Simulation summary

When interstitial O in amorphous InGaZnO4 (at a site where it rests at charge 0 as a peroxide ion, with O bonded to In at 2.16 Å, In at 2.40 Å, and O bonded to Ga at 1.86 Å, In at 2.24 Å, Fermi level at the conduction band minimum, against ½O2) is calculated with DD-PBE0 (remark: a learned potential made the glass; not checked against measurements, and a related check on crystals missed; one site in one model), the formation energy (charge 0) is 1.01 eV and the formation energy (charge -2) is -2.36 eV.
When the gas-phase insertion TiI4 + SiF2 → Ti(SiF2I)I3 is calculated with transition-state theory with Eckart tunneling on ωB97M-V//ωB97X-D3(BJ) (remark: this method missed its lab check on rates; overstated, as the saddle lies below the reactants; may be far slower at low pressure), the log10 of the rate constant in cm³ molecule⁻¹ s⁻¹ (100 °C, high-pressure limit) is -13.4, the log10 of the rate constant in cm³ molecule⁻¹ s⁻¹ (200 °C, high-pressure limit) is -13.5, the log10 of the rate constant in cm³ molecule⁻¹ s⁻¹ (300 °C, high-pressure limit) is -13.6 and the log10 of the rate constant in cm³ molecule⁻¹ s⁻¹ (400 °C, high-pressure limit) is -13.6.
We ran transition-state theory on HSE06-D3(BJ)//r²SCAN+rVV10 on the etch step (*Si)2(*SiH)SiH + HF(g) → (*Si)2(*SiH)SiF + H2(g) (HF replacing H) on mono-H-terminated Si(100)-(2×1) (one H bonded to each dimer atom) (1.18 nm² cell) (remark: r2SCAN+rVV10 missed its lab check on barriers) and found that its log10 of the rate of crossing the barrier in s⁻¹ (from the gas at 1 Torr, per free site, 25 °C) is -17.2, its log10 of the rate of crossing the barrier in s⁻¹ (from the gas at 1 Torr, per free site, 250 °C) is -8.4, its log10 of the rate of crossing the barrier in s⁻¹ (from the gas at 1 Torr, per free site, 600 °C) is -3.6, its log10 of the rate constant of crossing the barrier in s⁻¹ (from the adsorbed state, 25 °C) is -10.8 and its log10 of the rate constant of crossing the barrier in s⁻¹ (from the adsorbed state, 250 °C) is -1.0.
We ran ωB97M-V//ωB97X-D3(BJ) on the gas-phase dissociative electron attachment e⁻ + ZnMe(OEt) → ZnMe⁻ + OEt (remark: not checked against measurements; a structure keeps a stray imaginary mode) and found that its thermochemical threshold energy at 0 K is 2.86 eV.
When gaseous NbCl4(NCO) is calculated with PBE0-D3(BJ), the shortest Nb-Cl distance (centre to ligand) is 2.268 Å, the longest Nb-Cl distance (centre to ligand) is 2.317 Å, the Nb-N distance (centre to ligand) is 1.974 Å, the intrinsic atomic orbital charge on the central Nb is 1.36 e and the Bader charge on the central Nb is 2.50 e.
When the gas-phase dissociative ionization e⁻ + YCl3(SMe2) → YCl3 + Me2S⁺ + 2 e⁻ is calculated with PBE0-D3(BJ)//ωB97X-D3(BJ) (remark: not checked against measurements), the thermochemical threshold energy at 0 K is 9.74 eV.
When an isolated pair of neutral He and Pt atoms (lowest electronic state found, relative to the separate atoms) is calculated with scalar-relativistic r²SCAN (remark: not checked against measurements; lacks spin-orbit coupling, which matters here), the interaction energy (0.6 Å apart) is 140.7 eV, the interaction energy (0.7 Å apart) is 80.24 eV, the interaction energy (0.8 Å apart) is 46.61 eV, the interaction energy (0.9 Å apart) is 27.11 eV, the interaction energy (1 Å apart) is 15.59 eV and the interaction energy (1.1 Å apart) is 8.813 eV.
When the etch step *HfF4 + HCl(g) → *HfF4-Cl + H (on 1 O) (HCl splitting its H-Cl bond) on fluorinated (-111) facet of m-HfO2 carrying 18.3 F per square nanometre (at a site where one Hf atom starts bonded to O at 1.96, O at 1.98, O at 2.22, F at 2.01, F at 2.05, F at 2.14, F at 2.34 Å, 1.31 nm² cell) is calculated with rev-vdW-DF2//r²SCAN+rVV10 (remark: not checked against measurements; the surface is metastable, as it has a lower form), the adsorption energy before reaction (negative if bound) is -0.28 eV and the reaction energy (from the separated reactants to the product) is 0.90 eV.
We ran r²SCAN+rVV10 on the reaction Al* + 3 F* + 3 Hhfac(g) → Al vacancy + Al(hfac)3(g) + 3 HF(g) at a top Al atom (originally bonded to 4 F and 2 O) on glassy AlOF (in a rebuilt form of the surface, 1.39 nm² cell) (remark: this method missed its lab check on which materials etch; one site of one small amorphous model) and found that its overall reaction energy per atom removed is 4.03 eV.
When Sn4RuMg (space group I4/mcm) (r2SCAN structure) is calculated with LAK, the ballistic conductance per area (across the (001) plane) is 0.228 ×10¹⁵ S/m², the ballistic conductance per area (across the (100) plane) is 0.0950 ×10¹⁵ S/m², the ballistic conductance per area (across the (110) plane) is 0.103 ×10¹⁵ S/m², the ballistic conductance per area (across the (101) plane) is 0.157 ×10¹⁵ S/m² and the ballistic conductance per area (across the (111) plane) is 0.143 ×10¹⁵ S/m².
We ran RPBE//r²SCAN+rVV10 on fluorinated bixbyite In2O3(111), with 3.4 bridging F per nm², after adsorbing 4.5 HF per nm² (1.78 nm² cell) (remark: a rebuilt layer, which a real surface needn't reach) and found that its shift of the vacuum level from the unmodified surface (against the potential deep in the slab) is 0.47 eV.
We ran r²SCAN ΔSCF on r²SCAN+rVV10 geometries on a surface Ge atom (bonded to H and 3 Ge; 2.1 Å below the surface's top heavy atom; one of 4 alike) of Ge(100)-(2×1), with one SH and one H on each dimer, and every SH on the same side of the row (remark: its lab check passed, but had no case like this; a 3p hole stands in for the 3d one) and found that its core-level Ge 3d5/2 binding energy (from the vacuum level, calibrated to one measured line) is 34.26 eV, its core-level Ge 3d5/2 binding-energy shift (relative to the substrate's own line) is 0.10 eV, its initial-state part of the Ge 3d5/2 shift (relative to the substrate's own line) is -0.06 eV and its final-state (screening) part of the Ge 3d5/2 shift (relative to the substrate's own line) is 0.16 eV.
We ran HSE06 hybrid DFT on the F_O defect in rutile GeO2 (space group P42/mnm) (in its lowest form at each charge) (remark: not checked against measurements) and found that its relaxation volume (charge +1, Fermi level at the valence band top) is 1.9 Å³, its relaxation volume (charge +1, Fermi level at the conduction band bottom) is 10.3 Å³, its slope of the formation energy with tensile biaxial strain in the (001) plane (charge +1, Fermi level at the valence band top) is -39 meV/% and its slope of the formation energy with tensile strain under uniaxial stress along [100] (charge +1, Fermi level at the valence band top) is -11 meV/%.
We ran rev-vdW-DF2 on atomic Al adsorbed on Al/Sc-terminated Al3Sc(111) and found that its net Bader charge on the adsorbate is 0.05 e, its work function change on adsorption (one adsorbate per 1.16 nm²) is -0.06 eV and its highest harmonic wavenumber of the adsorbate is 213 cm-1.
When a near-interface N-Si2 dangling bond in the Si3N4/Si(001) system (0.7 Å into the Si from interface 1, Fermi level at the VBM of Si, against H2 molecules) is calculated with HSE06 hybrid DFT (remark: one site in one model; not checked against measurements), the formation energy from the H-passivated site (charge +1) is 1.93 eV and the formation energy from the H-passivated site (charge -1) is 1.98 eV.
When CH2 adsorbed on the clean NiAl(110) surface (coverage 1.08 per nm², intact) is calculated with rev-vdW-DF2, the shortest bond from adsorbate C to surface Ni is 1.98 Å.
When the surface reaction cyclo[C(CH2CH3)(O)CHCHCHCHCH](ads) → cyclo[C(CH2CH3)(O)CHCCHCHCH](ads) + H(ads) on Ru(0001) is calculated with harmonic transition-state theory on rev-vdW-DF2 (remark: this method missed its lab check on barriers), the log10 of the forward rate constant in s⁻¹ (200 °C) is 5.9, the log10 of the forward rate constant in s⁻¹ (300 °C) is 7.2, the log10 of the forward rate constant in s⁻¹ (400 °C) is 8.2 and the log10 of the backward rate constant in s⁻¹ (300 °C, per site at unit coverages) is 8.5.
We ran transition-state theory on optB88-vdW//r²SCAN+rVV10 on Mo(CO)6 adsorbed on a full inhibitor layer of aniline (bound by aniline → C6H6N* + ½ H2; 2.0 per nm²) on bare W(110) slab (1.48 nm² cell) (remark: not checked against measurements; with estimated vibrations) and found that its log10 of the rate constant of molecular desorption in s⁻¹ (150 °C) is 11.2 and its log10 of the rate constant of molecular desorption in s⁻¹ (250 °C) is 12.8.
We ran transition-state theory on optB88-vdW//r²SCAN+rVV10 on HfCl4 adsorbed on a full inhibitor layer of acetylacetone (enol) (bound by Hacac → C5H7O2* + H*; 2.6 per nm²) on clean (001) surface of C54-type TiSi2 (1.57 nm² cell, gas at 10 Pa) (remark: not checked against measurements; the slab has a lower form; with estimated vibrations) and found that its log10 of the equilibrium fractional coverage by the intact molecule, ignoring reactions (250 °C) is -9.0.
When gaseous BMeCl (name: chloro(methyl)boron) is calculated with ωB97X-D3(BJ), the B-C distance is 1.554 Å, the B-Cl distance is 1.732 Å and the C-B-Cl angle is 125 degrees.
When the elementary step CH3N(C)CHCH(O)N(CH)CH3* + * → CH3N(C)CH(O)CHN(C)CH3* + H* on Co(0001) is calculated with r²SCAN+rVV10//rev-vdW-DF2 (remark: the same calculation in rev-vdW-DF2 missed its lab check; its magnetic state may differ from rev-vdW-DF2's), the activation barrier from the adsorbed reactant is 0.36 eV.
We ran HSE06 hybrid DFT on a Si atom (bonded to 3 O at 1.64 to 1.72 Å and 1 Al at 2.58 Å; 1.3 Å from the defect's centre; 0.2 Å into the amorphous SiO2 from the interface) at an O vacancy (charge 0; 0.5 Å into the amorphous SiO2 from the interface) in a stack of a-Al2O3 on a-SiO2 (remark: one small model of the interface) and found that its intrinsic-atomic-orbital (IAO) charge of Si (ground state) is 1.26 e.
When Si at the coincidence interface of Cu(111) with Si-terminated 3C-SiC(111) (one solute atom per 0.72 nm², matched at 13:9 surface cells, rotated by 13.9°, SiC strained by -1.4% and -1.4%) is calculated with DFT (PBEsol) (remark: not checked against measurements; an idealized interface, with no sites tried inside the SiC), the segregation energy from a substitutional site in bulk Cu (negative if bound) (most stable site) is -0.25 eV.
We ran B2GP-PLYP-D3(BJ)//ωB97X-D3(BJ) on the gas-phase ion-pair formation e⁻ + Hf(NMe2)(OEt) → Hf(OEt)⁺ + NMe2⁻ + e⁻ (remark: not checked against measurements) and found that its thermochemical threshold energy at 0 K is 9.46 eV.
When *Nb(CO)3 → *Nb(CO)2 + *CO on the Si-terminated (10-12) facet of NbSi2 is calculated with r²SCAN+rVV10//rev-vdW-DF2 (remark: this method puts whole depositions too far uphill), the reaction energy (each species adsorbed separately) is -0.03 eV.
When gaseous AlH3(OH2) (name: aquatrihydridoaluminium) is calculated with CCSD(T)//ωB97X-D3(BJ) (remark: not checked against measurements; the ion is at best metastable), the anion vertical detachment energy (the anion is in loosely held pieces) is 1.43 eV.
When aqueous [SbOCl2(OH)3]²⁻ (octahedral, singlet) is calculated with B3LYP-D4/C-PCM with 12 explicit outer waters, the mean bond length from Sb to Cl is 2.538 Å, the mean bond length from Sb to oxo is 1.914 Å, the mean bond length from Sb to hydroxide is 2.021 Å, the number of hydrogen bonds donated to the outer waters is 3 and the number of hydrogen bonds accepted from the outer waters is 9.
We ran DFT (PBEsol) on BaTiO3 with the perovskite structure ((110) film at 0% biaxial strain, space group R3m, pseudocubic axes a ≤ b) (remark: the same calculation in r2SCAN+rVV10 missed its lab check; the cell is polar, so this may be a frozen ferroelectric's response; r2SCAN+rVV10 missed a lab check of how strain shifts anatase's soft mode) and found that its soft-mode frequency along a is 163 cm-1, its soft-mode frequency along b is 163 cm-1, its soft-mode frequency along c is 164 cm-1, its soft-mode share of the ionic permittivity along a is 0.18, its soft-mode share of the ionic permittivity along b is 0.18 and its soft-mode share of the ionic permittivity along c is 0.27.
When a short-circuited Mo(110)/Hf0.5Zr0.5O2(001)/Mo(110) capacitor with a polar Pca2_1 film (8 cation planes thick, ordered alloy, bcc Mo strained to fit the film, abrupt single-domain model, polarization counted from cubic fluorite, with 1/2 F added for each outermost cation at its top interface, polarized away from the top interface) is calculated with PBEsol with a finer k-mesh on r²SCAN+rVV10 geometries (remark: not checked against measurements; includes any change in the interface's reconstruction), the energy change from the stoichiometric interface (relative to F2 at 0 K, uncorrected) is -3.82 eV per F added.
We ran TASK on r²SCAN geometries on InP (F-43m) with Se on 3.7% of the P sites (7.3×10²⁰ cm⁻³) (periodic array of neutral dopants, at the undoped r2SCAN+rVV10 lattice, no spin-orbit coupling) (remark: not checked against measurements) and found that its band velocity relative to the undoped band's (corrected for the array's band folding, at the Fermi surface) is 0.98, its spectral weight kept by the unfolded band (at the Fermi surface) is 95 %, its share of the band on Se (at the Fermi surface) is 4.0 % and its share of the band on the replaced atom before doping (at the Fermi surface) is 1.6 %.
When Re2ScO6 (space group P21/c) (r2SCAN structure, axes b < c < a) is calculated with r²SCAN+SOC + Boltzmann transport with a constant mean free path (remark: the same calculation in r2SCAN missed its lab check; so anisotropic that a polycrystal's value can lie far from the mean), the ordinary weak-field Hall coefficient at 295 K (negative if electron-like) (averaged over directions) is -7.95 ×10⁻¹⁰ m³/C.
When the reaction Hf(NMe2)4 → Hf(NMe2)3* + NMe2* (Hf(NMe2)4 = tetrakis(dimethylamido)hafnium) at a full inhibitor layer of ethanol (bound by EtOH → C2H5O* + ½ H2; 4.7 per nm²) on bare Cu(111) slab (1.48 nm² cell, gas at 10 Pa) is calculated with transition-state theory on rev-vdW-DF2//r²SCAN+rVV10 (remark: not checked against measurements; from a constrained structure, not a true saddle; includes a rearrangement of the surface; the inhibitors move aside, over an unknown barrier; with estimated vibrations), the log10 of the rate constant of the reaction from the adsorbed state in s⁻¹ (250 °C) is -3.7.